DFT results

monoclinic HfO2 (P21/c), Ni on Hf's site, net spin 2 μB at charge 0 and 1 μB at charge -1
functional: HSE
remark: the spin is unsure; from an extrapolated curve; such barriers missed their lab check, and real ones can be far lower
Marcus activation energy for electron capture by the defect in charge state 0: 2.38 eV